{"compound": "a-InGaO (In:Ga = 1:5)", "system": "Ga atom (bonded to 4 O; 2.31 Å from the defect) at interstitial H (charge -1; as a hydroxyl; nearest metals Ga at 2.2 Å, Ga at 2.3 Å, In at 2.7 Å, Ga at 3.3 Å and Ga at 3.6 Å)", "method": "HSE06 on r²SCAN geometries", "remark": "such values missed their lab check; a learned potential made the glass; the structure isn't a minimum in HSE06; it may ionize in a larger cell; metals trap two of the electrons, and in HSE06 such forms are almost never as stable as charge +1", "⁷¹Ga quadrupole coupling C_Q (eQV_zz/h) [MHz]": -19.3}